Simulation summary

| Crystal | Symmetry | Case | Method | Remark | Result | expt. |
|---|---|---|---|---|---|---|
| La6P2Se3S | #12 | (100)-oriented surface | the study of adsorption in HSE06 (starting from r2SCAN's structures) | - | adsorption energy of H by HSE06 0.01 eV | - |
| In2Sn2O7 | #227 | - | HSE06 hybrid DFT | - | calculated least direct gap 2.04 eV; calculated band gap with spin-orbit coupling 2.02 eV; density 7.23 g/cm³; energy above competing phases 113 meV/atom | - |
| KBi5Nb4O18 | #8 | - | r2SCAN meta-GGA | - | depth of the self-trapped hole's level 1.28 eV; hole self-trapping energy 0.496 eV | - |
| Sc3Se | #62 | - | r2SCAN meta-GGA | - | shear modulus 43 GPa; Young's modulus 106 GPa | - |
| Y2MgNi2 | #127 | (221)-oriented surface, spin polarization neglected | r2SCAN meta-GGA | - | surface energy 1.3 J/m² | - |
| skutterudite RhSb3 | - | - | r2SCAN meta-GGA | - | bulk modulus 97 GPa | bulk modulus = 95 GPa (skutterudite, powder, 298 K, Birch fit below 10 GPa, B0' fixed at 6, high-pressure XRD) |
| Ba3NiO4 | #148 | - | r2SCANh | the magnetic order is undecided | largest atomic moment 1.46 μB; magnetisation 0.00 T; lead of parallel spins over the best other order -1 meV per magnetic atom | - |
| Ba3MgSi2O8 | #147 | - | HSE06 hybrid DFT | - | calculated least direct gap 6.61 eV | - |
| Cu2GeTe2Se | Imm2 | - | RPBE | +0.14 eV on another face | adsorption energy of H by RPBE 0.58 eV | - |
| ThNbGe2 | #62 | (012)-oriented surface | r2SCAN+rVV10 | - | work function 3.8 eV | - |
| Pt2B | #194 | (0001)-oriented surface | RPA, on RPBE's structures | - | adsorption energy of H in the RPA -0.52 eV | - |
| MgSiSbP | #24 | - | r2SCAN meta-GGA | - | electronic permittivity by r2SCAN 9.60 | - |